Simulation summary

- Co(Me-amd) adsorbed on Co/Si-terminated CoSi(100), Me-amd: N,N'-dimethylacetamidinate: rev-vdW-DF2 shortest interfacial Co–Si bond, adsorbate Co to surface Si 2.16 Å, minimum Co-Co bond length between adsorbate and surface 2.53 Å, shortest interfacial N–Co bond, adsorbate N to surface Co 1.99 Å, shortest interfacial N–Si bond, adsorbate N to surface Si 1.87 Å, d_Co–N of the adsorbed species 2.04 Å, d_max(C-N) within the adsorbate 1.49 Å